Computed values

According to r2SCAN, Sc3AgS4Cl2 (C2/m, no. 12) has a density of 3.30 g/cc and a cohesive energy Ec of 4.87 eV per atom.

According to r²SCAN+rVV10, InZrB (P-3m1, no. 164) has a magnetic moment of 0.0 μ_B/atom.